r²SCAN+rVV10 predicts that Pd in an interstitial position in tellurium-I has a Bader charge of the Pd atom (defect charge +2) of -0.13 e and a Bader charge of the Pd atom (defect charge 0) of -0.19 e. r2SCAN gives Pd at the Zn position in MgSe₄Zn₃ [P4̄3m] (ordered phase of the alloy) a Bader charge of the Pd atom (defect charge 0) of 0.30 e and a Bader charge of the Pd atom (defect charge -1) of 0.14 e. r2SCAN predicts that Pd on Ti's site in tetragonal BaTiO3 [P4mm] (remark: the perfect host is probably unstable at 0 K) has a Bader charge of the Pd atom (defect charge 0) of 1.48 e, a Bader charge of the Pd atom (defect charge -1) of 1.28 e, a Bader charge of the Pd atom (defect charge -2) of 1.08 e and a Bader charge of the Pd atom (defect charge -3) of 0.72 e.